Relaxed structures from a DFT study of an ordered monolayer of the phosphonic acid C6H7O3P (R-PO(OH)2 → RPO3* + H2, R = phenyl) on bare Al(111)

They can include metastable forms, forms that only their symmetry keeps from distorting, and reference structures, such as a clean host or a free molecule. Many lattices were held, and may come from another functional. Learned potentials proposed many of the starting structures, and made any amorphous part.

A slab (24 Al, 12 C, 10 H, 6 O and 2 P atoms), relaxed in rev-vdW-DF2 with the first 12 atoms held:
54
Lattice="-8.4608 0 0 0 -4.8848 0 0 0 36" pbc="T T F"
Al -5.641 -3.257 1
Al -2.82 -3.257 1
Al 0 -3.257 1
Al -7.051 -0.814 1
Al -4.23 -0.814 1
Al -1.41 -0.814 1
Al -7.051 -4.071 3.303
Al -4.23 -4.071 3.303
Al -1.41 -4.071 3.303
Al -5.641 -1.628 3.303
Al -2.82 -1.628 3.303
Al 0 -1.628 3.303
Al -5.639 -4.873 5.619
Al 0 -4.873 5.618
Al -4.232 -2.431 5.62
Al -1.409 -2.431 5.618
Al -2.819 -4.876 5.735
Al -7.051 -2.433 5.734
Al -5.586 -3.276 8.036
Al -0.056 -3.278 8.035
Al -2.822 -3.186 8.025
Al -4.286 -0.834 8.032
Al -1.354 -0.836 8.032
Al -7.05 -0.744 8.029
O -2.825 -3.411 9.862
O -8.319 -3.168 9.875
O -5.787 -3.161 9.873
O -7.047 -0.97 9.865
O -4.084 -0.718 9.87
O -1.552 -0.724 9.87
P -2.814 -4.871 10.379
P -7.057 -2.43 10.382
C -2.805 -4.856 12.161
C -7.064 -2.415 12.165
H -8.4 -4.107 12.33
H -4.138 -3.154 12.279
H -1.47 -1.665 12.322
H -5.727 -0.715 12.279
C -3.569 -3.898 12.844
C -6.297 -1.458 12.846
C -7.81 -3.364 12.874
C -2.058 -0.922 12.868
C -3.579 -3.896 14.239
C -6.283 -1.455 14.24
C -7.793 -3.351 14.27
C -2.072 -0.91 14.264
H -8.376 -4.093 14.82
H -4.168 -3.144 14.769
H -1.49 -1.653 14.813
H -5.692 -0.704 14.769
C -2.832 -4.842 14.947
C -7.031 -2.399 14.951
H -2.841 -4.835 16.041
H -7.02 -2.391 16.045

A slab (24 Al, 12 C, 10 H, 6 O and 2 P atoms), relaxed in rev-vdW-DF2 with the first 12 atoms held:
54
Lattice="-1.4101 7.3272 0 -5.6405 0 0 0 0 36" pbc="T T F"
Al -5.641 1.628 1
Al -2.82 1.628 1
Al -4.23 4.071 1
Al -1.41 4.071 1
Al -5.641 6.513 1
Al -2.82 6.513 1
Al -4.23 0.814 3.303
Al -1.41 0.814 3.303
Al -5.641 3.257 3.303
Al -2.82 3.257 3.303
Al -4.23 5.699 3.303
Al -1.41 5.699 3.303
Al -4.23 2.404 5.602
Al -1.42 7.288 5.596
Al -1.427 2.411 5.728
Al -5.643 4.839 5.672
Al -2.829 4.838 5.661
Al -4.231 7.278 5.678
Al -5.608 1.551 7.998
Al -5.702 6.487 8.041
Al -2.89 1.549 8.079
Al -4.24 3.966 8.062
Al -1.432 4.081 8.101
Al -2.785 6.481 8.066
O -5.784 1.626 9.823
O -2.691 1.657 9.921
O -1.41 3.821 9.94
O -4.26 4.204 9.903
O -5.517 6.397 9.871
O -2.966 6.372 9.91
P -1.387 2.34 10.405
P -4.255 5.672 10.406
H -4.915 1.359 12.071
C -1.247 2.236 12.181
H -6.334 4.947 12.227
C -4.315 5.716 12.186
H -2.327 6.518 12.421
H -3.204 3.082 12.57
C -5.708 1.715 12.736
C -5.487 5.29 12.826
C -3.226 6.174 12.935
C -2.288 2.677 13.009
C -5.574 1.645 14.123
C -5.559 5.309 14.217
C -3.311 6.197 14.328
C -2.143 2.603 14.395
H -4.66 1.226 14.553
H -6.466 4.965 14.713
C -0.967 2.091 14.949
H -2.468 6.567 14.912
H -2.951 2.959 15.04
C -4.471 5.76 14.968
H -0.858 2.036 16.037
H -4.531 5.777 16.06

A slab (24 Al, 12 C, 10 H, 6 O and 2 P atoms), relaxed in rev-vdW-DF2 with the first 12 atoms held:
54
Lattice="-8.4608 0 0 0 -4.8848 0 0 0 36" pbc="T T F"
Al -5.641 -3.257 1
Al -2.82 -3.257 1
Al 0 -3.257 1
Al -7.051 -0.814 1
Al -4.23 -0.814 1
Al -1.41 -0.814 1
Al -7.051 -4.071 3.303
Al -4.23 -4.071 3.303
Al -1.41 -4.071 3.303
Al -5.641 -1.628 3.303
Al -2.82 -1.628 3.303
Al 0 -1.628 3.303
Al -2.806 -4.873 5.614
Al -0.012 -4.877 5.617
Al -7.037 -2.429 5.644
Al -4.243 -2.437 5.642
Al -5.643 -4.872 5.671
Al -1.414 -2.415 5.731
Al -4.175 -0.801 7.949
Al -8.396 -3.287 7.961
Al -2.883 -3.287 8.002
Al -7.103 -0.801 7.989
Al -5.641 -3.302 8.146
Al -1.411 -0.788 8.147
O -2.668 -3.284 9.839
O -0.132 -3.298 9.787
O -6.897 -0.809 9.827
O -4.362 -0.797 9.778
O -5.628 -2.984 9.994
O -1.398 -1.11 9.994
P -1.383 -2.609 10.386
P -5.613 -1.482 10.379
H -0.014 -4.592 11.934
H -4.235 -4.385 11.922
C -5.538 -1.216 12.142
C -1.307 -2.869 12.151
C -0.553 -3.95 12.638
H -6.828 -2.872 12.643
H -2.589 -1.205 12.648
C -4.779 -0.138 12.627
C -6.251 -2.031 13.027
C -2.014 -2.047 13.035
C -4.726 -4.784 14
C -0.495 -4.182 14.012
H -4.126 -3.952 14.376
C -1.961 -2.294 14.407
C -6.202 -1.778 14.398
H -8.359 -0.13 14.389
C -1.198 -3.357 14.895
C -5.436 -0.716 14.884
H -6.757 -2.424 15.084
H -2.511 -1.643 15.091
H -1.149 -3.545 15.971
H -5.393 -0.522 15.96

A slab (24 Al, 12 C, 10 H, 6 O and 2 P atoms), relaxed in rev-vdW-DF2 with the first 12 atoms held:
54
Lattice="-8.4608 0 0 0 -4.8848 0 0 0 36" pbc="T T F"
Al -5.641 -3.256 1
Al -2.82 -3.257 1
Al 0 -3.257 1
Al -7.051 -0.814 1
Al -4.23 -0.814 1
Al -1.41 -0.814 1
Al -7.051 -4.071 3.303
Al -4.23 -4.071 3.303
Al -1.41 -4.071 3.303
Al -5.641 -1.628 3.303
Al -2.82 -1.628 3.303
Al 0 -1.628 3.303
Al 0.001 -4.877 5.682
Al -7.059 -2.451 5.669
Al -4.239 -2.439 5.694
Al -1.401 -2.438 5.668
Al -5.636 -0.009 5.654
Al -2.839 -0.003 5.653
Al -2.803 -3.245 7.879
Al -7.043 -0.832 7.883
Al -5.667 -3.3 7.952
Al -1.439 -0.781 7.953
Al -5.114 -2.901 10.435
Al -0.882 -1.232 10.431
O -0.464 -2.924 10.823
O -4.702 -1.209 10.832
O -3.832 -3.805 11.34
O -8.066 -0.328 11.345
O -6.497 -3.224 11.527
O -2.269 -0.915 11.522
P -7.934 -3.72 11.694
P -3.704 -0.413 11.694
C -8.313 -3.491 13.438
C -4.078 -0.637 13.44
H -5.437 -3.844 13.537
H -1.211 -0.283 13.535
H -2.773 -2.355 13.658
H -7.003 -1.776 13.656
C -4.975 -4.663 14.09
C -0.751 -4.348 14.087
C -7.704 -2.45 14.157
C -3.47 -1.678 14.16
C -5.258 -4.836 15.445
C -1.038 -4.17 15.441
C -7.988 -2.283 15.512
C -3.75 -1.841 15.516
H -1.738 -4.85 15.933
H -5.956 -4.154 15.938
H -3.272 -2.651 16.069
H -7.511 -1.471 16.064
C -0.423 -3.141 16.156
C -4.641 -0.979 16.161
H -0.644 -3.002 17.218
H -4.855 -1.113 17.225

A slab (24 Al atoms), relaxed in rev-vdW-DF2 with the first 12 atoms held:
24
Lattice="-8.4608 0 0 0 -4.8848 0 0 0 36" pbc="T T F"
Al -5.641 -3.256 1
Al -2.82 -3.257 1
Al 0 -3.257 1
Al -7.051 -0.814 1
Al -4.23 -0.814 1
Al -1.41 -0.814 1
Al -7.051 -4.071 3.303
Al -4.23 -4.071 3.303
Al -1.41 -4.071 3.303
Al -5.641 -1.628 3.303
Al -2.82 -1.628 3.303
Al 0 -1.628 3.303
Al -5.64 -4.845 5.672
Al -2.821 -4.845 5.671
Al 0.001 -4.847 5.671
Al -7.051 -2.404 5.67
Al -4.231 -2.403 5.671
Al -1.41 -2.403 5.671
Al 0 -3.206 8.047
Al -4.23 -0.76 8.047
Al -5.641 -3.203 8.057
Al -2.821 -3.203 8.055
Al -7.051 -0.762 8.055
Al -1.412 -0.763 8.057

A slab (28 Al, 12 C, 10 H, 6 O and 2 P atoms), relaxed in rev-vdW-DF2 with the first 14 atoms held:
58
Lattice="-9.8709 -2.4424 0 0 -4.8848 0 0 0 36" pbc="T T F"
Al -7.051 -5.699 1
Al -4.23 -5.699 1
Al -8.461 -3.257 1
Al -5.641 -3.257 1
Al -2.82 -3.257 1
Al 0 -3.257 1
Al -1.41 -0.814 1
Al -8.461 -6.513 3.303
Al -7.051 -4.071 3.303
Al -4.23 -4.071 3.303
Al -1.41 -4.071 3.303
Al -5.641 -1.628 3.303
Al -2.82 -1.628 3.303
Al 0 -1.628 3.303
Al -8.463 -4.929 5.568
Al -2.837 -4.878 5.618
Al -0.056 -4.876 5.569
Al -7.002 -2.435 5.575
Al -4.221 -2.438 5.618
Al -5.64 -4.877 5.747
Al -1.419 -2.436 5.745
Al -8.475 -3.266 7.729
Al -9.814 -5.748 8.062
Al -7.135 -5.75 8.067
Al -4.208 -5.724 8.077
Al -2.873 -3.281 8.069
Al -5.672 -3.193 8.056
Al -1.408 -0.75 8.055
O -6.984 -5.617 9.906
O -4.439 -5.591 9.917
O -5.734 -3.416 9.899
O -0.098 -3.179 9.902
O -2.644 -3.15 9.909
O -1.345 -0.976 9.897
P -5.722 -4.877 10.418
P -1.36 -2.438 10.414
C -5.748 -4.859 12.2
C -1.339 -2.423 12.196
H -9.789 -6.487 12.34
H -7.169 -6.479 12.343
H -4.326 -3.229 12.333
H -2.759 -0.792 12.326
C -6.552 -5.768 12.9
C -4.942 -3.942 12.891
C -0.535 -3.333 12.896
C -2.144 -1.505 12.885
C -6.551 -5.756 14.295
C -4.947 -3.937 14.286
C -0.538 -3.319 14.291
C -2.14 -1.499 14.28
H -9.791 -6.476 14.841
H -7.169 -6.47 14.844
H -4.327 -3.215 14.823
H -2.76 -0.777 14.816
C -5.751 -4.842 14.986
C -1.336 -2.404 14.981
H -5.755 -4.834 16.079
H -1.333 -2.395 16.075

A slab (28 Al, 12 C, 10 H, 6 O and 2 P atoms), relaxed in rev-vdW-DF2 with the first 14 atoms held:
58
Lattice="-5.6405 -4.8848 0 1.4101 -7.3272 0 0 0 36" pbc="T T F"
Al -4.23 -10.584 1
Al -2.82 -8.141 1
Al 0 -8.141 1
Al -4.23 -5.699 1
Al -1.41 -5.699 1
Al -2.82 -3.257 1
Al 0 -3.257 1
Al -4.23 -8.956 3.303
Al -1.41 -8.956 3.303
Al -2.82 -6.513 3.303
Al 0 -6.513 3.303
Al -4.23 -4.071 3.303
Al -1.41 -4.071 3.303
Al 0 -1.628 3.303
Al -4.199 -7.344 5.579
Al -0.01 -4.946 5.59
Al -1.452 -2.44 5.585
Al -2.831 -9.803 5.717
Al -2.829 -4.882 5.672
Al 0.001 -0.015 5.685
Al -1.426 -7.363 5.753
Al 0.002 -3.289 7.792
Al -4.234 -5.809 7.962
Al -1.41 -5.663 7.998
Al -4.289 -10.553 8.087
Al 0.047 -8.226 8.067
Al -2.887 -8.214 8.206
Al -2.728 -3.256 8.211
O -1.33 -5.855 9.818
O -4.321 -5.625 9.779
O -4.081 -10.688 9.928
O -0.133 -8.111 9.912
O -2.645 -8.007 10.052
O -2.982 -3.491 10.051
P -1.329 -7.274 10.438
P -4.302 -4.221 10.43
H -4.332 -6.656 11.942
H -1.296 -4.886 12.039
C -1.173 -7.039 12.199
C -4.439 -4.51 12.186
H -0.941 -9.145 12.63
H -3.236 -9.747 12.708
C -4.412 -5.833 12.657
C -1.2 -5.736 12.72
C -3.163 -10.771 13.085
C -1.018 -8.139 13.051
C -4.481 -6.079 14.028
C -1.11 -5.544 14.098
C -0.944 -7.939 14.429
H -4.449 -7.109 14.394
C -3.217 -11.027 14.455
H -1.139 -4.531 14.507
C -4.573 -5.014 14.926
C -0.998 -6.644 14.952
H -0.823 -8.797 15.096
H -3.321 -10.195 15.158
H -0.934 -6.491 16.033
H -4.619 -5.209 16.001

A slab (28 Al, 12 C, 10 H, 6 O and 2 P atoms), relaxed in rev-vdW-DF2 with the first 14 atoms held:
58
Lattice="-9.8709 -2.4424 0 0 -4.8848 0 0 0 36" pbc="T T F"
Al -7.051 -5.699 1
Al -4.23 -5.699 1
Al -8.461 -3.257 1
Al -5.641 -3.257 1
Al -2.82 -3.257 1
Al 0 -3.257 1
Al -1.41 -0.814 1
Al -8.461 -6.513 3.303
Al -7.051 -4.071 3.303
Al -4.23 -4.071 3.303
Al -1.41 -4.071 3.303
Al -5.641 -1.628 3.303
Al -2.82 -1.628 3.303
Al 0 -1.628 3.303
Al -8.518 -4.87 5.603
Al -5.592 -4.868 5.609
Al -7.052 -2.471 5.558
Al -2.822 -4.878 5.654
Al -0.019 -4.884 5.658
Al -4.219 -2.443 5.659
Al -1.413 -2.436 5.658
Al -7.065 -5.694 7.745
Al -8.411 -3.231 8.047
Al -5.721 -3.231 8.042
Al -9.856 -5.758 8.056
Al -4.269 -5.756 8.056
Al -2.793 -3.24 8.064
Al -1.465 -0.797 8.067
O -9.808 -5.542 9.902
O -4.325 -5.539 9.901
O -3.025 -3.364 9.902
O -8.561 -3.336 9.891
O -5.571 -3.333 9.886
O -1.236 -0.926 9.906
P -9.821 -4.077 10.41
P -4.311 -4.072 10.407
C -9.795 -4.074 12.192
C -4.339 -4.068 12.189
H -8.373 -2.453 12.31
H -5.768 -2.453 12.306
H -2.909 -0.803 12.347
H -1.351 -3.254 12.35
C -3.529 -4.971 12.894
C -8.99 -3.154 12.878
C -5.148 -3.152 12.874
C -0.733 -2.535 12.897
C -3.532 -4.952 14.288
C -8.994 -3.143 14.273
C -5.145 -3.141 14.27
C -0.73 -2.516 14.291
H -1.353 -3.227 14.84
H -8.377 -2.419 14.81
H -5.766 -2.421 14.807
H -2.908 -0.776 14.837
C -9.797 -4.043 14.978
C -4.34 -4.039 14.975
H -9.796 -4.032 16.071
H -4.341 -4.027 16.068

A slab (16 Al, 6 C, 5 H, 3 O and 1 P atoms), relaxed in rev-vdW-DF2 with the first 8 atoms held:
31
Lattice="2.8203 4.8848 0 -2.8203 4.8848 0 0 0 36" pbc="T T F"
Al 0 1.628 1
Al -1.41 4.071 1
Al 1.41 4.071 1
Al 0 6.513 1
Al 0 3.257 3.303
Al -1.41 5.699 3.303
Al 1.41 5.699 3.303
Al 0 8.141 3.303
Al -1.385 2.458 5.627
Al 1.387 2.458 5.625
Al 0 4.859 5.626
Al 2.816 4.887 5.875
Al 0.003 6.513 7.815
Al 0.003 1.697 8.223
Al -1.346 4.036 8.192
Al 1.355 4.036 8.231
O -1.534 4.148 10.031
O 0.009 1.457 10.062
O 1.569 4.156 10.072
P -2.791 4.876 10.57
H -0.854 3.786 12.418
C -2.73 4.858 12.352
H 1.04 5.935 12.571
C -1.65 4.25 13.007
C 1.879 5.461 13.088
C -1.606 4.248 14.403
C 1.932 5.454 14.481
H -0.764 3.775 14.914
C -2.632 4.847 15.138
H 1.129 5.925 15.054
H -2.594 4.844 16.23

A slab (16 Al, 6 C, 5 H, 3 O and 1 P atoms), relaxed in rev-vdW-DF2 with the first 8 atoms held:
31
Lattice="-5.6405 0 0 0 -4.8848 0 0 0 36" pbc="T T F"
Al -2.82 -3.257 1
Al 0 -3.257 1
Al -4.23 -0.814 1
Al -1.41 -0.814 1
Al -4.23 -4.071 3.303
Al -1.41 -4.071 3.303
Al -2.82 -1.628 3.303
Al 0 -1.628 3.303
Al -4.197 -2.415 5.633
Al -1.443 -2.416 5.634
Al -5.639 -0.023 5.622
Al -2.821 -4.862 5.85
Al -5.637 -3.256 7.806
Al -2.821 -3.182 8.128
Al -1.346 -0.845 8.134
Al -4.291 -0.842 8.158
O -2.814 -3.413 9.971
O -4.085 -0.705 9.997
O -1.53 -0.712 9.973
P -2.799 -4.875 10.494
C -2.761 -4.867 12.277
H -4.556 -3.661 12.44
H -0.956 -1.164 12.393
C -3.762 -4.184 12.984
C -1.733 -0.645 12.961
C -3.733 -4.169 14.377
C -1.712 -0.625 14.357
H -4.51 -3.636 14.93
H -0.91 -1.138 14.894
C -2.709 -4.832 15.063
H -2.688 -4.816 16.155

A slab (16 Al, 6 C, 5 H, 3 O and 1 P atoms), relaxed in rev-vdW-DF2 with the first 8 atoms held:
31
Lattice="-5.6405 0 0 0 -4.8848 0 0 0 36" pbc="T T F"
Al -2.82 -3.257 1
Al 0 -3.257 1
Al -4.23 -0.814 1
Al -1.41 -0.814 1
Al -4.23 -4.071 3.303
Al -1.41 -4.071 3.303
Al -2.82 -1.628 3.303
Al 0 -1.628 3.303
Al -4.23 -2.458 5.618
Al -2.782 -4.851 5.671
Al -0.035 -4.85 5.67
Al -1.409 -2.429 5.736
Al -4.232 -0.808 7.823
Al -5.587 -3.233 8.125
Al -2.878 -3.232 8.116
Al -1.411 -0.846 8.122
O -2.694 -3.332 9.961
O -0.141 -3.341 9.967
O -1.412 -0.636 9.972
P -1.423 -4.053 10.479
C -1.437 -4.043 12.262
H -3.159 -2.746 12.396
H -5.352 -0.463 12.407
C -0.458 -4.768 12.959
C -2.403 -3.302 12.957
C -0.448 -4.748 14.353
C -2.386 -3.288 14.353
H -3.136 -2.709 14.897
H -5.328 -0.426 14.899
C -1.41 -4.007 15.048
H -1.398 -3.991 16.141
